{"compound": "indium gallium oxide (amorphous, 1 In per 5 Ga)", "system": "Ga atom (bonded to 5 O; 3.09 Å from the defect) at an O vacancy with two H 4.0 and 5.8 Å away (charge +2; as one H on metal and a hydroxyl; the missing O was bonded to 3 Ga; the metals nearest to the vacant site are Ga at 2.1 Å, Ga at 2.2 Å, Ga at 2.6 Å, Ga at 2.8 Å and Ga at 3.0 Å)", "method": "HSE06 on r2SCAN geometries", "remark": "such values missed their lab check; a learned potential made the glass; includes a lasting rearrangement of the glass", "quadrupole coupling C_Q of ⁷¹Ga [MHz]": 10.5}
{"compound": "gallium zinc oxide (amorphous, 5 Ga per 1 Zn)", "system": "Ga atom (bonded to 4 O; 3.59 Å from the defect) at an O vacancy holding one H (charge -1; as H on metal; the missing O was bonded to 3 Ga; nearest metals Ga at 1.8 Å, Ga at 1.8 Å, Ga at 1.9 Å, Zn at 3.6 Å and Ga at 3.6 Å)", "method": "HSE06 on r2SCAN geometries", "remark": "such values missed their lab check; a learned potential made the glass; metals trap two of the electrons", "quadrupole coupling C_Q of ⁷¹Ga [MHz]": 10.1}
{"compound": "amorphous In-Ga oxide (In:Ga = 3:1)", "system": "Ga atom (bonded to 6 O; 3.49 Å from the defect) at an O vacancy (charge 0; the missing O was bonded to 4 In; nearest metals In at 1.7 Å, In at 2.3 Å, In at 2.6 Å, In at 2.7 Å and Ga at 2.9 Å)", "method": "HSE06 on r2SCAN geometries", "remark": "such values missed their lab check; a learned potential made the glass; it may ionize in a larger cell", "quadrupole coupling C_Q of ⁷¹Ga [MHz]": 21.1}
{"compound": "gallium zinc oxide (amorphous, 1 Ga per 2 Zn)", "system": "Ga atom (bonded to 4 O; 2.51 Å from the defect) at interstitial H (charge -1; as a hydroxyl; nearest metals Ga at 2.3 Å, Ga at 2.5 Å, Ga at 2.5 Å, Zn at 3.0 Å and Zn at 3.5 Å)", "method": "r2SCAN meta-GGA", "remark": "such values missed their lab check; a learned potential made the glass; metals trap two of the electrons, and in HSE06 such forms are almost never as stable as charge +1", "quadrupole coupling C_Q of ⁷¹Ga [MHz]": 11.3, "field-gradient asymmetry η": 0.56}
{"compound": "amorphous Ga₂O₃", "system": "Ga atom (bonded to 4 O; 3.21 Å from the defect) at an O vacancy with one H 2.6 Å away (charge -1; as H on metal; the missing O was bonded to 4 Ga; the metals nearest to the vacant site are Ga at 1.5 Å, Ga at 1.8 Å, Ga at 2.3 Å, Ga at 2.3 Å and Ga at 3.3 Å)", "method": "r2SCAN meta-GGA", "remark": "such values missed their lab check; a learned potential made the glass; metals trap two of the electrons", "quadrupole coupling C_Q of ⁷¹Ga [MHz]": -8.1, "field-gradient asymmetry η": 0.23}
{"compound": "gallium zinc oxide (amorphous, 2 Ga per 1 Zn)", "system": "Ga atom (bonded to 4 O; 3.12 Å from the defect) at an O vacancy (charge +2; the missing O was bonded to 3 Ga; nearest metals Ga at 2.0 Å, Ga at 2.5 Å, Ga at 3.1 Å, Ga at 3.5 Å and Ga at 3.5 Å)", "method": "r2SCAN meta-GGA", "remark": "such values missed their lab check; a learned potential made the glass", "quadrupole coupling C_Q of ⁷¹Ga [MHz]": 23.6, "field-gradient asymmetry η": 0.03}
{"compound": "amorphous In-Ga-Zn oxide (In:Ga:Zn = 1:3:6)", "system": "Ga atom (bonded to 4 O; 3.63 Å from the defect) at interstitial H (charge -1; as a hydroxyl; nearest metals Zn at 2.4 Å, Ga at 2.4 Å, Zn at 2.5 Å, Zn at 2.6 Å and Ga at 2.6 Å)", "method": "HSE06 on r2SCAN geometries", "remark": "such values missed their lab check; a learned potential made the glass; metals trap two of the electrons, and in HSE06 such forms are almost never as stable as charge +1; includes a lasting rearrangement of the glass", "quadrupole coupling C_Q of ⁷¹Ga [MHz]": 12.5}
{"compound": "amorphous In-Ga oxide (In:Ga = 1:2)", "system": "Ga atom (bonded to 5 O; 3.29 Å from the defect) at interstitial H (charge -1; as H on metal; nearest metals Ga at 1.7 Å, In at 1.9 Å, Ga at 3.0 Å, Ga at 3.3 Å and In at 3.3 Å)", "method": "r2SCAN meta-GGA", "remark": "such values missed their lab check; a learned potential made the glass; usually not the lowest form at this charge", "quadrupole coupling C_Q of ⁷¹Ga [MHz]": 19.2, "field-gradient asymmetry η": 0.79}
{"compound": "amorphous In-Ga-Zn oxide (In:Ga:Zn = 3:2:1)", "system": "Ga atom (with a share of the trapped electrons; neighbours O at 1.87, 1.91 and 1.98 Å; nearest metal In at 2.68 Å; 1.53 Å from the defect) at an O vacancy (charge 0; the missing O was bonded to 2 In, 1 Ga and 1 Zn; nearest metals Ga at 1.5 Å, In at 2.1 Å, In at 2.6 Å, Zn at 2.9 Å and Zn at 3.0 Å)", "method": "LAK on r2SCAN geometries", "remark": "such values missed their lab check; a learned potential made the glass", "quadrupole coupling C_Q of ⁷¹Ga [MHz]": 22.1, "field-gradient asymmetry η": 0.57}
{"compound": "amorphous In-Ga-Zn oxide (In:Ga:Zn = 2:3:1)", "system": "Ga atom (neighbours O at 1.83, 1.85 and 1.96 Å; H at 1.59 Å; nearest metal Ga at 2.86 Å; 1.59 Å from the defect) at an O vacancy holding two H (charge +2; as one H on metal and a hydroxyl; the missing O was bonded to 1 In and 2 Ga; nearest metals Ga at 1.8 Å, In at 2.2 Å, Ga at 2.5 Å, Ga at 3.4 Å and Ga at 3.8 Å)", "method": "r2SCAN meta-GGA", "remark": "such values missed their lab check; a learned potential made the glass; the sign means little, as η is near 1", "quadrupole coupling C_Q of ⁷¹Ga [MHz]": -23.8, "field-gradient asymmetry η": 0.96}
{"compound": "gallium zinc oxide (amorphous, 1 Ga per 1 Zn)", "system": "Ga atom (bonded to 4 O at 1.81 to 1.93 Å), quenched sample no. 8, free of defects", "method": "r2SCAN with semicore states", "remark": "such values missed their lab check; a learned potential made the glass; the sign means little, as η is near 1", "quadrupole coupling C_Q of ⁷¹Ga [MHz]": 13.7}
{"compound": "indium gallium oxide (amorphous, 1 In per 1 Ga)", "system": "Ga atom (bonded to 4 O; 2.40 Å from the defect) at interstitial H (charge -1; as a hydroxyl; nearest metals Ga at 2.4 Å, Ga at 2.6 Å, Ga at 2.6 Å, In at 2.7 Å and In at 3.4 Å)", "method": "LAK on r2SCAN geometries", "remark": "such values missed their lab check; a learned potential made the glass; metals trap two of the electrons, and in HSE06 such forms are almost never as stable as charge +1", "quadrupole coupling C_Q of ⁷¹Ga [MHz]": 12.3}
{"compound": "amorphous 1:2:1 indium-gallium-zinc oxide", "system": "Ga atom (bonded to 4 O; 3.63 Å from the defect) at an O vacancy (charge +2; the missing O was bonded to 2 In, 1 Ga and 1 Zn; nearest metals Ga at 2.1 Å, In at 2.3 Å, Zn at 2.6 Å, In at 3.1 Å and Zn at 3.3 Å)", "method": "HSE06 on r2SCAN geometries", "remark": "such values missed their lab check; a learned potential made the glass", "quadrupole coupling C_Q of ⁷¹Ga [MHz]": -17.2}
{"compound": "indium gallium oxide (amorphous, 2 In per 1 Ga)", "system": "Ga atom (bonded to 4 O; 3.91 Å from the defect) at interstitial H (charge -1; as H on metal; nearest metals In at 1.8 Å, In at 2.0 Å, In at 2.1 Å, Ga at 3.2 Å and In at 3.5 Å)", "method": "r2SCAN meta-GGA", "remark": "such values missed their lab check; a learned potential made the glass; usually not the lowest form at this charge", "quadrupole coupling C_Q of ⁷¹Ga [MHz]": 24.2, "field-gradient asymmetry η": 0.40}
{"compound": "amorphous InGaZnO4", "system": "Ga atom (bonded to 4 O; 3.28 Å from the defect) at an O vacancy with one H 3.4 Å away (charge -1; as H on metal; the missing O was bonded to 3 In and 1 Ga; the metals nearest to the vacant site are Ga at 1.5 Å, Zn at 1.9 Å, Ga at 2.2 Å, Zn at 3.2 Å and Ga at 3.3 Å)", "method": "r2SCAN meta-GGA", "remark": "such values missed their lab check; a learned potential made the glass; metals trap two of the electrons, and in HSE06 such forms are almost never as stable as charge +1", "quadrupole coupling C_Q of ⁷¹Ga [MHz]": 11.6, "field-gradient asymmetry η": 0.45}
{"compound": "amorphous 1:4:1 indium-gallium-zinc oxide", "system": "Ga atom (neighbours O at 1.87, 1.93, 2.00, 2.00 and 2.02 Å; nearest metal Ga at 2.77 Å; 2.17 Å from the defect) at an O vacancy (charge +2; the missing O was bonded to 1 In and 2 Ga; nearest metals In at 1.8 Å, Ga at 2.2 Å, Ga at 2.5 Å, In at 3.2 Å and Ga at 3.5 Å)", "method": "LAK on r2SCAN geometries", "remark": "such values missed their lab check; a learned potential made the glass; includes a lasting rearrangement of the glass", "quadrupole coupling C_Q of ⁷¹Ga [MHz]": 15.9, "field-gradient asymmetry η": 0.53}
{"compound": "amorphous 2:1:3 indium-gallium-zinc oxide", "system": "Ga atom (bonded to 4 O; 3.38 Å from the defect) at an O vacancy (charge 0; the missing O was bonded to 1 In, 1 Ga and 1 Zn; nearest metals Ga at 1.7 Å, Zn at 1.7 Å, In at 2.2 Å, In at 3.0 Å and Zn at 3.3 Å)", "method": "LAK on r2SCAN geometries", "remark": "such values missed their lab check; a learned potential made the glass", "quadrupole coupling C_Q of ⁷¹Ga [MHz]": 18.6}
{"compound": "gallium zinc oxide (amorphous, 1 Ga per 5 Zn)", "system": "Ga atom (neighbours O at 1.81, 1.84 and 1.85 Å; H at 1.61 Å; nearest metal Zn at 2.95 Å; 1.61 Å from the defect) at an O vacancy holding one H (charge +1; as H on metal; the missing O was bonded to 1 Ga and 3 Zn; nearest metals Zn at 1.9 Å, Ga at 2.0 Å, Zn at 2.0 Å, Zn at 2.4 Å and Zn at 3.1 Å)", "method": "r2SCAN meta-GGA", "remark": "such values missed their lab check; a learned potential made the glass; the sign means little, as η is near 1", "quadrupole coupling C_Q of ⁷¹Ga [MHz]": -7.8, "field-gradient asymmetry η": 0.97}
{"compound": "amorphous 4:1:1 indium-gallium-zinc oxide", "system": "Ga atom (bonded to 4 O; to 5 O without the defect; 2.31 Å from the defect) at an O vacancy (charge +2; the missing O was bonded to 3 In and 1 Ga; nearest metals Ga at 2.3 Å, In at 2.6 Å, In at 2.6 Å, In at 2.6 Å and Zn at 2.7 Å)", "method": "HSE06 on r2SCAN geometries", "remark": "such values missed their lab check; a learned potential made the glass", "quadrupole coupling C_Q of ⁷¹Ga [MHz]": 18.9}
{"compound": "amorphous 2:1:2 indium-gallium-zinc oxide", "system": "Ga atom (bonded to 4 O; 3.51 Å from the defect) at an O vacancy (charge +2; the missing O was bonded to 2 In, 1 Ga and 1 Zn; nearest metals Ga at 1.6 Å, Zn at 1.9 Å, In at 2.5 Å, In at 2.7 Å and In at 3.3 Å)", "method": "HSE06 on r2SCAN geometries", "remark": "such values missed their lab check; a learned potential made the glass; includes a lasting rearrangement of the glass", "quadrupole coupling C_Q of ⁷¹Ga [MHz]": -9.2}
{"compound": "amorphous In-Ga-Zn oxide (In:Ga:Zn = 2:1:1)", "system": "Ga atom (bonded to 5 O; 3.37 Å from the defect) at an O vacancy with one H 3.1 Å away (charge -1; as H on metal; the missing O was bonded to 1 Ga and 2 Zn; the metals nearest to the vacant site are Zn at 1.6 Å, Ga at 1.6 Å, Zn at 2.2 Å, Zn at 2.6 Å and In at 3.3 Å)", "method": "HSE06 on r2SCAN geometries", "remark": "such values missed their lab check; a learned potential made the glass; the structure isn't a minimum in HSE06; it may ionize in a larger cell; metals trap two of the electrons, and in HSE06 such forms are almost never as stable as charge +1", "quadrupole coupling C_Q of ⁷¹Ga [MHz]": 14.5}